DFT results

1. Mo4 Pt4 Ru4 Ta3 W1 [Immm, #71]: PBEsol energy of formation -0.33 eV/atom
2. As1 Cu3 K1 P1 Rb2 [R3m, #160]: r2SCAN+D3(BJ) (remark: doubtful: it includes the strain energy of another functional's geometry) energy of formation -0.34 eV/atom
3. Hf2 Mg1 Ni6 Ti3 [Immm, #71]: PBEsol energy of formation -0.39 eV/atom
4. Bi1 P1 Sr2 Zn1 [Cmc21, #36]: MACE-MPA-0+D3(BJ) (machine-learned potential) energy of formation -0.80 eV/atom
5. Al3 N7 Sc4 [R3m, #160]: r2SCAN+D3(BJ) energy of formation -1.87 eV/atom
6. Ag1 Ca1 Cu1 Si2 [I-4m2, #119]: LDA (remark: doubtful: it includes the strain energy of another functional's geometry) energy of formation -0.38 eV/atom
7. BaAuZnGa2 [I-4m2]: N12 (remark: doubtful: it includes the strain energy of another functional's geometry) energy of formation -0.38 eV/atom
8. Al10 Nb1 Pt4 Ta1 [Cmmm, #65]: r²SCAN energy of formation -0.66 eV/atom